Simulation summary

| crystal | system | theory | remark | result |
|---|---|---|---|---|
| clean (0001) surface of cobalt | surface Co atom (bonded to 9 Co, and to C of the adsorbate; 0.2 Å above the adsorbate-free surface's top heavy atom; one of 2 alike) beside intact adsorbed Mo(CO)6, surface coverage 1.19 nm⁻² | RPBE ΔSCF on r2SCAN+rVV10 geometries | its lab check passed, but had no case like this; its calibration, in a metal, may not carry over; at best metastable, as a reacted form is lower; about the mean of a spin-split line | BE(Co 2p3/2) relative to the Fermi edge with single-line experimental calibration 778.19 eV |
| bare RuAl(110) surface | Hf atom (bonded to 4 I, and to 2 Ru and 2 Al of the surface) of intact adsorbed HfI4, surface coverage 1.00 nm⁻² | PBEsol ΔSCF on r2SCAN+rVV10 geometries | not checked against measurements; partly dissociated, with a bond stretched by over 18%; less sure for a transition metal in a compound | hafnium 4f7/2 core-electron binding energy shift (ΔCEBE) from Hf bonded to 4 I in gaseous HfI$_{4}$, after addition of the work function of the surface without adsorbate -2.88 eV |
| bare α-Al$_{2}$O$_{3}$(0001) slab | ordered monolayer of the thiol C8H18S (R-SH → RS* + H*, R = octyl, H* on a surface anion) | rev-vdW-DF2 | not checked against measurements; a small difference, which magnifies errors | ΔE per added molecule (2.56 → 3.41 molecules/nm², ΔE < 0 favorable) -1.7 eV; ΔE per added molecule (3.41 → 5.11 molecules/nm², ΔE < 0 favorable) -2.0 eV |
| amorphous oxide with a metal composition of In:Ga:Zn = 10:1:1 | O atom (bonded to 3 In; 2.93 Å from the defect) at an O vacancy holding one H (charge +1; as H on metal; the missing O was bonded to 3 In; nearest metals In at 1.8 Å, In at 2.2 Å, In at 2.3 Å, In at 3.2 Å and In at 3.6 Å) | LAK on r2SCAN geometries | such values missed their lab check; a learned potential made the glass | ¹⁷O quadrupolar coupling constant C_Q 5.38 MHz |
| gas-phase reaction ZnH(OtBu) → ZnH + OtBu | - | a collision-limit estimate on r2SCAN-D4//PBE0-D3(BJ) | not checked against measurements | log10 of the upper limit to the high-pressure-limit rate constant (s⁻¹) at 200 °C -21.4; log10 of the upper limit to the high-pressure-limit rate constant (s⁻¹) at 300 °C -14.5; log10 of the upper limit to the high-pressure-limit rate constant (s⁻¹) at 400 °C -9.7 |
| isolated Kr⁰–W⁰ atom pair | lowest-energy electronic state found | scalar-relativistic r2SCAN | - | highest occupied one-electron energy level at an internuclear separation of 0.8 Å -4.54 eV; highest occupied one-electron energy level at an internuclear separation of 0.9 Å -4.53 eV; highest occupied one-electron energy level at an internuclear separation of 1 Å -4.48 eV; highest occupied one-electron energy level at an internuclear separation of 1.1 Å -4.38 eV; highest occupied one-electron energy level at an internuclear separation of 1.2 Å -4.24 eV; highest occupied one-electron energy level at an internuclear separation of 1.3 Å -3.48 eV |
| polar orthorhombic (Pca21) ZrO2 | (111) film at -1% biaxial strain, uniform polarization reversal with the polar and spacer layers swapping roles | PBEsol | not checked against measurements | ferroelectric switching barrier 40.2 meV per formula unit; spontaneous polarisation along c, taken as half the switched charge 56.7 μC/cm² |
| amorphous gallium zinc oxide with an atomic Ga:Zn ratio of 2:1 | Zn atom (bonded to 4 O; 3.83 Å from the defect) at interstitial H (charge -1; as H on metal; nearest metals Zn at 1.6 Å, Zn at 1.7 Å, Zn at 2.4 Å, Zn at 2.8 Å and Ga at 3.5 Å) | r²SCAN | not checked against measurements; a learned potential made the glass; usually not the lowest form at this charge; includes a lasting rearrangement of the glass; without the cell's charged background, about 0.2 eV higher per unit of positive charge; with the core hole its sign may differ | Zn 1s XPS binding energy shift (initial-state approximation) referenced to the mean of all Zn sites in the defect-free film -0.23 eV; Zn 1s BE shift (initial state only, same atom, defective minus pristine) 0.20 eV |